{"compound": "ordered FePS1.5Se1.5", "space_group": "Cm", "method": "PET-OMat-S (machine-learned potential)", "remark": "doubtful: it includes the strain energy of another functional's geometry", "ΔHf [eV atom⁻¹]": -0.16}